Calculated properties

## BaSrNiBiO6 [I-4m2]
vdW-DF-C09 results
DOS within ~0.4 eV of E_F: 0.679 states/eV per atom

## Ta2CrFe3 [R-3m]
PBEsol results
DOS within ~0.4 eV of E_F: 1.286 states/eV per atom
spin polarisation of the electronic states near the Fermi level: -9.09 %
largest atomic spin magnetic moment: 0.457 μ_B

## hafnium iridium aluminum silicide (Hf3IrAl3Si2) [No. 157], substitutional Sb on the Si site, substituted fraction x = 1/6
r²SCAN+rVV10+SOC results
DOS within ~0.4 eV of E_F: 0.546 states/eV per atom

## ScHf3Te8 [C2/m], neutral Sc-on-Hf antisite (site 1 of 2), 24-atom cell
MS-PBEl results
remark: doubtful: a label or description may not fit the structure that was computed
DOS within ~0.4 eV of E_F: 0.333 states/eV per atom

## yttrium zirconium silicide (Y4ZrSi3) [No. 162], substitutional Hf on the Zr site, substituted fraction x = 1/4
rVV10 results
DOS within ~0.4 eV of E_F: 0.771 states/eV per atom

## Ni3GeS2Se2 [No. 5], substitutional Cu on the Ni site (site 2 of 2), substituted fraction x = 1/12
HSE06 results
DOS within ~0.4 eV of E_F: 0.540 states/eV per atom

## Sc2Cu2Zn3 [C2/m]
GAM results
DOS within ~0.4 eV of E_F: 0.585 states/eV per atom

## ScNb2B6 [P-31m], neutral Sc vacancy, 54-atom cell
OFR2 results
DOS within ~0.4 eV of E_F: 0.196 states/eV per atom